Computed values

crystal	case	method	remark	¹¹⁵In quadrupolar coupling constant C_Q [MHz]
amorphous InGaZnO₄ cooled from the melt at 270 K/ps	In atom (bonded to 5 O; 3.93 Å from the defect) at an O vacancy (charge +2; the missing O was bonded to 1 In, 1 Ga and 2 Zn; nearest metals Ga at 2.2 Å, In at 2.4 Å, Zn at 2.7 Å, Zn at 2.9 Å and Ga at 3.3 Å)	HSE06 on r2SCAN geometries	such values missed their lab check, which had only other elements; a learned potential made the glass	230